{"formula": "amorphous InGaZnO4 of low density (4.75 g/cm³)", "case": "In atom (bonded to 5 O and 1 H; to 6 O without the defect; 2.12 Å from the defect) at an O vacancy holding two H (charge +2; as one H on metal and a hydroxyl; the missing O was bonded to 2 In, 1 Ga and 1 Zn; nearest metals Ga at 1.9 Å, In at 2.2 Å, In at 2.6 Å, Zn at 2.6 Å and Zn at 3.5 Å)", "xc": "r²SCAN", "remark": "not checked against measurements; a learned potential made the glass; without the cell's charged background, about 0.2 eV higher per unit of positive charge; with the core hole its sign may differ", "initial-state indium 1s core-electron binding energy minus its mean value in the film without defects [eV]": 0.90, "defect-induced initial-state shift in the In 1s binding energy of the same atom [eV]": 0.55}